Simulation summary

Crystal  Space group  Theory  Remark  Result
TiVSb  Pmmn  r²SCAN  With all its spins parallel, the crystal lies 78 meV per spin above this order in r2SCAN, which is far less than in the model. So its spins don't follow the model, and none of these values can be relied on  average vanadium spin moment with its induced spin polarisation included 1.2 Bohr magnetons
CaFeRhAs2  I-4m2  r²SCAN  -  average iron spin moment with its induced spin polarisation included 2.42 Bohr magnetons
Ba2Cu(AsO4)2  C2/m  r2SCAN+U  -  average copper spin moment with its induced spin polarisation included 1 Bohr magnetons
BaZnCo2F8  P-1  r2SCAN+U  -  average cobalt spin moment with its induced spin polarisation included 3 Bohr magnetons
MgZrCr  P4/nmm  r²SCAN  With all its spins parallel, the crystal lies 290 meV per spin above this order in r2SCAN, which is far less than in the model. So its spins don't follow the model, and none of these values can be relied on  average chromium spin moment with its induced spin polarisation included 2.07 Bohr magnetons
Ba2CoSbO6  I4/mmm  r²SCAN  -  average cobalt spin moment with its induced spin polarisation included 3.9 Bohr magnetons
MnIBr4  C2/c  r²SCAN  -  average manganese spin moment with its induced spin polarisation included 3.99 Bohr magnetons
Ba2NbVS6  C2/m  r²SCAN  -  average vanadium spin moment with its induced spin polarisation included 1.68 Bohr magnetons
Rb2K2RhO4  C2/m  r²SCAN  -  average rhodium spin moment with its induced spin polarisation included 3 Bohr magnetons
infinite-layer SrFeO2  -  r²SCAN  -  average iron spin moment with its induced spin polarisation included 3.85 Bohr magnetons
Ba2CuOsO6  I4/mmm  r²SCAN  -  average copper spin moment with its induced spin polarisation included 0.84 Bohr magnetons; average osmium spin moment with its induced spin polarisation included 1.77 Bohr magnetons
NaPdPtO4  Imma  r²SCAN  -  average palladium spin moment with its induced spin polarisation included 1 Bohr magnetons
Mn2FeF8  I-42m  r²SCAN  -  average manganese spin moment with its induced spin polarisation included 4.39 Bohr magnetons; average iron spin moment with its induced spin polarisation included 4.8 Bohr magnetons
CaCrH5  Pnma  r²SCAN  -  average chromium spin moment with its induced spin polarisation included 2.9 Bohr magnetons
CoHF3  P21/c  r2SCAN+U+rVV10  -  average cobalt spin moment with its induced spin polarisation included 3 Bohr magnetons
Rb3Mn2Br8  R-3m  r²SCAN  -  average manganese spin moment with its induced spin polarisation included 4.49 Bohr magnetons
C5H6MnN2O6  P21/c  r2SCAN+U+rVV10  -  average manganese spin moment with its induced spin polarisation included 5 Bohr magnetons
Ti6GaSn  Pm-3  r²SCAN  -  average titanium spin moment with its induced spin polarisation included 0.44 Bohr magnetons
Hf3Co2RhGa3  P-62m  r²SCAN  -  average cobalt spin moment with its induced spin polarisation included 0.57 Bohr magnetons
RbBa2OsO5  Immm  r²SCAN  -  average osmium spin moment with its induced spin polarisation included 2.64 Bohr magnetons
Tl3MgNi2F9  P-3m1  r2SCAN+U  -  average nickel spin moment with its induced spin polarisation included 2 Bohr magnetons
SrPt3Rh4O12  Im-3  r²SCAN  -  average platinum spin moment with its induced spin polarisation included 0.54 Bohr magnetons
cadmium ferrite (CdFe2O4)  -  r2SCAN+U  -  average iron spin moment with its induced spin polarisation included 5 Bohr magnetons
CaAgZn2F8  I-4m2  r²SCAN  -  average silver spin moment with its induced spin polarisation included 1 Bohr magnetons